Simulation summary

Formula; Space group; Case; Method; Remark; Radial force constant of the shortest F–Si pair [eV/Å²]; F–Si stretching force constant for the 2nd to 4th nearest Si atoms [eV/Å²]
3C-SiC; F-43m, No. 216; F-on-C substitution, q = +2, 1 unpaired spin; DFT (PBEsol); "from a small supercell, whose images affect the defect strongly; rough, as an atom is too loosely held to be harmonic"; -0.5; -1.6